Computed values

Crystal  Space group  Theory  Result
Li₁₁MgSi₄  P4̄3m, no. 215  r2SCAN, for the best-conducting or the mean polarisation  lowest plasmon energy for the most conductive or the average polarisation 1.92 eV
RbTlIn2TeSe3  C2  r2SCAN+rVV10  cell volume per atom 30.2 A^3/atom